Computed values

Compound & Symmetry & Case & Theory & Remark & Result \\
\hline
interstitial O near the interfaces of the HfO2/SiO2 stack on Si(110) & - & 0.4 Å into the Si from interface 1, the upper (110) face of Si against SiO2, bonded to 2 Si at charge 0, bonded to 2 Si at charge -2, Fermi level at the VBM of Si, against O2 molecules & r2SCAN & one site in one model; not checked against measurements & formation energy, charge state 0 -3.83 eV \\
Si2N2O & Cmc21 & C on N's site next to P on Si's site, charge -1, spin 1/2, about C1 symmetry, nucleus: N with 2 Si at 1.68 to 1.70 Å and 1 P at 1.86 Å, 1.86 Å from the atom with the most spin & HSE06 & this charge is never the stable one & local p-channel spin population (PAW-sphere projection) 0.112 electrons \\
SiO2 layer on the 4H-SiC(1-100) surface & - & O atom (bonded to 1 C at 1.18 Å; bonded to the added C; 2.0 Å into the amorphous SiO2 from the interface) at interstitial C (charge -1; spin moment 1 μB; 1.1 Å into the amorphous SiO2 from the interface) in a stack & HSE06 & one small model of the interface; includes a wider rearrangement of the stack; atoms move off their sites & ground-state intrinsic atomic orbital charge q_IAO of O -0.35 e \\
interstitial H near the interface of amorphous Al2O3 on monolayer MoS2 & - & 1.0 Å into the amorphous Al2O3 from interface 1, bonded to 1 O at charge +1, bonded to 1 S at charge -1 & HSE06+D3(BJ) & one site in one model; shallow levels aren't counted & stable charge state across the band gap of monolayer MoS2 1 e \\
gas-phase dissociative electron attachment e⁻ + Nb(NtBu)F → Nb(NtBu) + F⁻ & - & - & CCSD(T)//ωB97X-D3(BJ) & not checked against measurements; some of this molecule's thresholds have a large triples correction & reaction threshold energy from thermochemistry at 0 K 2.67 eV \\
heavily Be-doped GaAlAs2 (P-4m2) with 6.25% substitution on the Ga sublattice (6.8×10²⁰ cm⁻³) & - & chemically ordered alloy, periodic neutral impurities, r2SCAN lattice of the undoped host, spin-orbit coupling neglected & HSE06 on r2SCAN geometries & not checked against measurements & rigid-band EV − EF of the undoped host at the same hole density 0.188 eV; N(EF) of the undoped host with rigid bands at the same hole concentration 5.7e+21 per eV per cm³ \\
aqueous oxidation of the Si-As bond of SiH2(OH)-AsH2 (a cluster model of arsenic-doped silicon) by peracetic acid with HF & - & stepwise oxidation mechanism, with 3 additional explicit waters, etchant as a preformed complex at 1 M & ωB97M-V/SMD//B3LYP-D4 & this method missed its lab check & Δ‡G at 25 °C (greatest increase from the reactants or any preceding local minimum) 87.8 kJ mol⁻¹; decadic logarithm of the Eyring–Polanyi rate per bond in s⁻¹ at 25 °C with the pre-formed etchant complex at 1 mol dm⁻³ -2.6 \\
MoOCl4* dissociation to MoCl4* + O* over Si-precovered, Si-terminated tetragonal MoSi2(112) (16.9 adatoms/nm²) & - & cell cross-section 1.24 nm^2 & rev-vdW-DF2 & this method missed its lab check on clean surfaces' barriers; the layer has a lower arrangement that the search missed; the surface itself rearranges; counts from the reactant's rearranged layer; only an estimate, as no saddle converged & energy of the activated complex relative to the reactant in the gas phase -2.65 eV \\
HfSiO4 & I41/amd & Sb on Hf's site, charge 0, spin 1/2, about D2d symmetry, nucleus: Hf with 8 O at 2.11 to 2.27 Å, 3.63 Å from the atom with the most spin, mean of 4 alike & HSE06 & this charge is never the stable one; the isotropic part lacks core polarization & A_iso(¹⁷⁷Hf) -2.93 MHz; dipolar ¹⁷⁷Hf hyperfine coupling constant T (A∥ = a_iso + 2T) -0.11 MHz \\
the third intermediate in the aqueous cleavage of the Si-N bond of Si(NH2)3-NHSiH3 (a cluster model of silicon nitride) by water (helped by H3PO4) & - & 3 further explicit waters, etchant at 1 mol/L, associative path; at this point: adduct & ωB97M-V/SMD//B3LYP-D4 & - & WBI(Si–N_leaving) 0.54; IAO charge on the leaving N -0.97 e \\
amorphous In-Ga-O with In:Ga = 1:5 & - & O atom (bonded to 3 Ga; 2.94 Å from the defect) at interstitial H (charge -1; as H on metal; nearest metals Ga at 1.6 Å, In at 2.1 Å, Ga at 3.0 Å, Ga at 3.0 Å and Ga at 3.3 Å) & r2SCAN & not checked against measurements; a learned potential made the glass; usually not the lowest form at this charge; without the cell's charged background, about 0.2 eV higher per unit of positive charge; with the core hole its sign may differ & initial-state oxygen 1s core-electron binding energy minus its mean value in the film without defects -0.29 eV; O 1s binding energy shift in the initial-state approximation, relative to the same atom without the defect -0.27 eV \\
a-InGaZnO (In:Ga:Zn = 1:1:4) & - & O atom (bonded to 1 In and 3 Zn at 1.95 to 2.08 Å), sample 5, generated by quenching, no defect introduced & r2SCAN & such values missed their lab check; a learned potential made the glass & nuclear quadrupole coupling constant C_Q of ¹⁷O -2.20 MHz; electric-field-gradient (EFG) asymmetry η 0.83 \\
a-InGaZnO (In:Ga:Zn = 1:4:1) & - & Ga atom (bonded to 4 O; 3.33 Å from the defect) at an O vacancy holding two H (charge +2; as one H on metal and a hydroxyl; the missing O was bonded to 1 In, 1 Ga and 2 Zn; nearest metals Zn at 1.9 Å, Zn at 2.0 Å, Ga at 2.2 Å, In at 2.4 Å and Ga at 3.5 Å) & r2SCAN & not checked against measurements; a learned potential made the glass; the structure isn't a minimum in HSE06; without the cell's charged background, about 0.2 eV higher per unit of positive charge; with the core hole its sign may differ & initial-state gallium 1s core-electron binding energy minus its mean value in the film without defects -0.02 eV; Ga 1s binding energy shift in the initial-state approximation, relative to the same atom without the defect -0.09 eV \\
rhenium & #194 & niobium on a rhenium site at an I2-type (0001) stacking fault & RPBE on r2SCAN geometries & not checked against measurements & segregation energy at the site closest to the fault plane (negative = bound) -0.419 eV \\
bixbyite indium oxide & #206 & Gd_{In} defect, indium site of C2 point symmetry, uncharged, [defect] = 1 × 10²⁶ m⁻³ & HSE06 (partly with r2SCAN force constants) + T-matrix and Boltzmann transport & the same calculation in r2SCAN missed its lab check & relative lowering of the 300 K lattice thermal conductivity 4.7 %; additional thermal resistivity at 300 K 3.8 m K/kW \\
ruthenium dioxide & #136 & rutile-type, [001] shear of (110) planes, otherwise stress-free & r2SCAN & run without spin, though a magnetic state lies lower at the highest stress; past the peak, where the crystal may have given way; past the first instability in r2SCAN & shear stress based on instantaneous area at a shear strain γ of 29.3% 27.1 GPa \\
monoclinic HfO2 & P21/c & W on Hf's site next to a vacancy of Hf, net spin 0 μB at charge 0 and 1 μB at charge -1 & HSE06 & one charge is never the lowest (negative U); the carrier changes its orbital on the way; one vibration describes it poorly; from an extrapolated curve; such barriers missed their lab check, and real ones can be far lower & classical activation energy for electron capture at charge 0, from the CC diagram 0.03 eV; Marcus barrier for electron capture in charge state 0 0.12 eV \\
4H-silicon carbide & - & Ir_{Si} defect, 4H polytype, charge -2, spin 3/2, on the hexagonal site of Si, about C3v symmetry, nucleus: C with 4 Si at 1.86 to 1.91 Å, 4.77 Å from the atom with the most spin, mean of 6 alike & r2SCAN on HSE06 geometries & in a test radical the isotropic part was over 25% off the all-electron value & isotropic HFCC for ¹³C 9.03 MHz; dipolar ¹³C hyperfine coupling constant T (A∥ = a_iso + 2T) 0.87 MHz \\
gaseous Nb(OEt) & - & name: ethoxoniobium & binary-encounter-Bethe (BEB) theory on G0W0 levels//ωB97X-D3(BJ) & not checked against measurements & total electron-impact ionization cross section at the peak 15.1 Å²; electron energy E_max at peak ionization cross section 67 eV \\
BiSbTe3 & #10 & Ru_{i} defect, ordered phase of the alloy & HSE06 & a lower state may be missing; a charge may not be stable; this method missed its lab check & lowest stable charge state -2 e \\
AlSc & #221 & vacancy-mediated migration of niobium, replacing aluminum, with an aluminum-site vacancy as its partner & RPBE on r2SCAN geometries & not checked against measurements; the whole cell distorts, so it may depend on the cell's size; an upper bound; activation energies built on it missed their lab check & activation energy for migration in three dimensions 2.58 eV; maximum saddle-point energy of the dopant-moving jumps, with the lowest dopant–vacancy pair as zero 2.10 eV \\
C & Fd-3m & Mg on C's site next to N on C's site, charge 0, spin 1/2, about Cs symmetry, nucleus: C with 4 C at 1.52 to 1.55 Å, 2.29 Å from the atom with the most spin & DD-PBE0 on HSE06 geometries & - & isotropic HFCC for ¹³C 29.2 MHz; dipolar ¹³C hyperfine coupling constant T (A∥ = a_iso + 2T) 5.16 MHz; net spin within the atom's Voronoi cell 0.039 electrons \\
near-interface V_O plus F for Al2O3 on As-terminated In0.5Ga0.5As(001) & - & a-Al2O3 region, 1.8 Å from interface 1 (top face of As-terminated In0.5Ga0.5As(001) facing Al2O3) & r2SCAN & one site in one model; shallow levels aren't counted & equilibrium defect charge state across the full band gap of In0.5Ga0.5As 1 e \\
unsupported 10-cation-layer slab model of the rutile (P42/mnm) TiO2 (001) surface & - & double-sided adsorption, 8 HF per side per (2×2) cell of 84 Å² & PBEsol on r2SCAN+rVV10 geometries & not checked against measurements; sensitive to the arrangement of H & absolute electrostatic potential energy difference between the vacuum regions on either side of the slab 0.03 eV \\
clean MgO(100) surface & - & reaction MgCl2* + CH3CN(g) → MgCl2(CH3CN)* at a top Mg atom (originally bonded to 5 O), 1.41 nm^2 surface supercell & r2SCAN+rVV10 & not checked against measurements; a state may be metastable & ligand uptake energy (negative = exothermic) -0.44 eV \\
Cl/Mo(100) at a coverage of 10.1 atoms/nm² & - & recoil ejection of Cl from the surface, outward normal impulse on an outermost chlorine atom bound to the surface via 2 molybdenum neighbors, 0.79 nm² simulation cell at 0 K & RPBE on r2SCAN geometries & the same calculation in r2SCAN missed its lab check on differences between elements' cohesive energies & energy to remove a neutral Cl atom to infinity without relaxation 3.21 eV \\
amorphous SiO2 with 4.1 F per nm² & - & O atom (bonded to C and Hf, and to Si of the surface) of intact adsorbed Hf(MeCp)2Me(OMe), coverage 0.69 per nm² & r2SCAN on r2SCAN+rVV10 geometries & one small patch, and a learned potential made the glass; the surface is metastable, as it has a lower form; partly dissociated, with a bond stretched by over 18% & Bader charge on O in the ground state -1.36 e; O Bader charge (core-hole state, incl. hole charge) -0.79 e; Bader electrons gained by the adsorbate upon core-hole creation (overestimates the charge transfer) 0.14 \\
interstitial hydrogen in amorphous indium silicon oxide (In:Si = 5:1) & - & site average, EF at the conduction-band edge, referenced to ½H2 & HISS & a learned potential made the glass; not checked against measurements; some of its traps are shallow in r2SCAN, and may ionise in a larger cell & formation energy of the defect in the -1 charge state 0.20 eV \\
amorphous In-Ga-O with In:Ga = 3:1 & - & O atom (bonded to 4 In; 2.70 Å from the defect) at interstitial H (charge +1; as a hydroxyl; nearest metals In at 2.5 Å, In at 2.7 Å, In at 2.9 Å, In at 3.0 Å and In at 3.1 Å) & LAK on r2SCAN geometries & such values missed their lab check; a learned potential made the glass & nuclear quadrupole coupling constant C_Q of ¹⁷O 0.96 MHz \\
gaseous Co(acac)(CO)⁻ & - & doublet, anion of: (acetylacetonato)(carbonyl)cobalt & ωB97X-D3(BJ) & - & E_ZPE 3.252 eV \\
cubic yttrium oxide & - & diffusion of the Ga_{Y}-V_{Y} complex, path: the lowest for long-range travel, charge -3 & HSE06 & a rival form or path lies close; not checked against measurements & activation volume for migration (positive when the barrier increases with pressure) 9.5 Å3; rate of change of the diffusion barrier with equibiaxial tensile strain in the (001) plane, lowest value over orientations -158 meV/%; strain derivative of the migration barrier for biaxial strain in the (001) plane (tensile positive), maximum over orientations 45 meV/%; lower limit over orientations of the slope of hopping barrier versus tensile strain, uniaxial loading along [110] -89 meV/%; highest change in migration barrier per unit tensile strain over all orientations, uniaxial stress along [110] 125 meV/% \\
θ-CuAl2(001)/WC-type TaN(0001) coincidence interface with Al and N terminations respectively, S on an Al site & - & interfacial solute density of one atom per 1.08 nm², 3:15 surface cells in coincidence at 15°, TaN side strained by 0.1% and -3.7% & r2SCAN & this method missed its lab check; an idealized interface, with no sites tried inside the TaN; the fracture surfaces are metastable; may depend strongly on the coverage; the conductor would break within itself first & Δ(2γ_int) per solute atom in the Rice-Wang model, solute on the CuAl2 fracture surface (negative = embrittling) -1.52 eV; segregation-induced change in W_sep per unit area (solute staying on the CuAl2 fracture surface) -0.23 J/m^2 \\